At the DFT-PBEsol level, monoclinic Ga$_{3}$AlO$_{6}$ (space group Cm) shows a length of lattice vector a of 12.15 Å, a b-axis length of 3.006 Å and a lattice parameter c of 5.775 Å. At the DFT-r2SCAN level, a neutral vacant chlorine site in hexagonal lanthanum trichloride (in the lanthanum-rich limit, using a cell of 24 atoms) shows an E$_{f}$ of 0.47 eV. At the r2SCAN+D3(BJ) level, BAl3P4 (space group Cc) (remark: doubtful: it includes the strain energy of another functional's geometry) shows a formation energy of -0.51 eV atom⁻¹. According to DFT (LDA), Rb2TeBr3Cl3 (space group Fmm2) has a hole eff. mass (directional harmonic avg.) of 1.121 mₑ and a highest zone-center phonon frequency of the computed cell of 270.0 cm-1.